## Li9BiSb2 (space group Immm), -1.5% isotropic strain within the (001) plane
GW (G₀W₀@r²SCAN) results
calculated smallest direct gap: 1.288 eV

## Pb2Zn2SnSe5 (space group R3m)
PBEsol results
density: 7.423 g/cm³
mean distance to the nearest neighbour: 2.810 Å
lattice constant a: 4.044 Å
lattice constant c: 100.3 Å
mean distance from the Zn site to its 6 nearest neighbours: 2.705 Å

## Li2SiS2Se (space group Imm2)
PBEsol results
mean electron mass: 0.37 m_e

## Sr2TeSe2 (space group I4/mmm), at a pressure of 4 GPa
PET-MAD-S 1.6+D3(BJ) (machine-learned potential) results
volume: 27.5 Å³/atom